First-principles data

| Formula | Space group | Case | Theory | Result |
|---|---|---|---|---|
| YTaB₄ | P6/mmm, #191 | constrained to the YVB₄ lattice | r²SCAN | density of states within about 0.2 eV of the Fermi level 0.137 states/eV per atom; Drude plasma energy (mean over directions) 4.806 eV; Drude plasma energy (in the basal plane) 5.253 eV; Drude plasma energy (along c) 3.755 eV; resistivity times mean free path, ρλ (mean over directions) 18.01 10⁻¹⁶ Ω m²; resistivity times mean free path, ρλ (in the basal plane) 15.03 10⁻¹⁶ Ω m² |
| Ga3AlSb2As2 | Fmm2 | - | HSE06 | theoretical band gap 0.8 eV |
| YScSb | P4/nmm, #129 | - | LDA | density of states within about 0.2 eV of the Fermi level 0.836 states/eV per atom |
| MgIn₂SiO₆ | R3̄, #148 | - | HSE06+BSE | refractive index at 589 nm with excitons 2.035 |